Simulation summary

Compound & Case & Method & Remark & Result \\
\hline
clean W(110) & reaction C7H5O* + H2 → benzaldehyde + H* at a full inhibitor layer of benzaldehyde (bound by benzaldehyde → C7H5O* + ½ H2; 2.0 per nm²), 1.48 nm² supercell, gas pressure 10 Pa & transition-state theory on optB88-vdW//r²SCAN+rVV10 & r2SCAN+rVV10 missed its lab check on layers' densities and losses; a lower path may exist; the loss may only thin the layer; with estimated vibrations & log10 of the net rate per site in s⁻¹, ignoring competing reactions (150 °C) -33.2; log10 of the net rate per site in s⁻¹, ignoring competing reactions (250 °C) -23.2; log10 of the net rate per site in s⁻¹, ignoring competing reactions (350 °C) -17.6; log10 of the net rate per site in s⁻¹, ignoring competing reactions (450 °C) -14.0 \\
perovskite SrTiO3 & (111) film clamped to the lattice of SrVO3, space group P-1 & DFT (PBEsol) & not checked against measurements & lowest zone-center optical phonon (20-atom cell, no LO-TO splitting) 43 cm-1; highest zone-center optical phonon (20-atom cell, no LO-TO splitting) 846 cm-1 \\
reaction Al(N(CH3)2)(EtCp)* → Al(EtCp)* + N(CH3)2* on Al/Ni-terminated NiAl(110) & - & harmonic transition-state theory on RPBE//rev-vdW-DF2 & - & log10 of the forward rate constant in s⁻¹ (200 °C) 6.7; log10 of the forward rate constant in s⁻¹ (300 °C) 7.8; log10 of the forward rate constant in s⁻¹ (400 °C) 8.5; log10 of the backward rate constant in s⁻¹ (300 °C, per site at unit coverages) 9.1 \\
bare Ru(0001) & reaction [C4H9S]* + MoCl5 → Cl* + [C4H9S]MoCl4 at a full inhibitor layer of butanethiol (bound by BuSH → C4H9S* + ½ H2; 5.7 per nm²), 1.57 nm² cell, gas at 10 Pa & transition-state theory on r²SCAN+rVV10 & not checked against measurements; each molecule is taken to wait as the bound ion; from a constrained structure, not a true saddle; the adsorbed precursor is ionized, so this holds only at about one per cell; the separated products may be too high; the top may be a constrained point on the way into the layer; with estimated vibrations & log10 of the net rate per site in s⁻¹, ignoring competing reactions (250 °C) -8.7; log10 of the net rate per site in s⁻¹, ignoring competing reactions (400 °C) -5.8; log10 of the net rate per site in s⁻¹, ignoring competing reactions (550 °C) -4.9 \\
amorphous SiO2 film surface with an areal OH density of 4.1/nm² & reaction [C5H13O2Si]* + Ru(chd)(CO)3 → [C5H13O2Si]Ru(chd)(CO)2* + CO (Ru(chd)(CO)3 = tricarbonyl(1,3-cyclohexadiene)ruthenium) at a full inhibitor layer of trimethoxy(propyl)silane (bound by Si(nPr)(OMe)3 + H* → SiC5H13O2* + CH4O; 2.8 per nm²), less one molecule per cell,, supercell area of 1.45 nm² & HSE06-D3(BJ)//r²SCAN+rVV10 & not checked against measurements; one patch of a glass that a learned potential made; the slab has a lower form & reaction energy (from the separated reactants to the adsorbed products) 0.80 eV \\
GaN (wurtzite), Lu content 16.7% of cation sites & film orientation (0001), +1% biaxial strain, Ga40Lu8N48 simulation cell, one quasi-random structure & r²SCAN+rVV10 & - & mean Bader charge of Ga 1.64 e; mean Bader charge of Lu 1.96 e; mean Bader charge of N -1.70 e \\
zircon-type HfSiO4 & oxygen–silicon divacancy (V(O)–V(Si)), defect charge of -2 & DFT (r2SCAN) & - & Bader charge of Si (one atom 3.3 Å from the defect's centre) 3.18 e; Bader charge of O (one atom 3.5 Å from the defect's centre) -1.49 e; Bader charge of O (mean over 2 atoms 3.7 Å from the defect's centre) -1.48 e; Bader charge of Hf (mean over 2 atoms 3.8 Å from the defect's centre) 2.67 e; Bader charge of O (one atom 4.1 Å from the defect's centre) -1.49 e; Bader charge of O (one atom 4.5 Å from the defect's centre) -1.51 e \\
clean Al(111) & etch step NF3(g) → F (on 1 Al) + NF2 (on 2 Al) (NF3 breaking its N-F bond), cell area 1.10 nm² & r²SCAN+rVV10 & not checked against measurements & adsorption energy before reaction (negative if bound) -0.12 eV; reaction energy (from the separated reactants to the product) -3.97 eV \\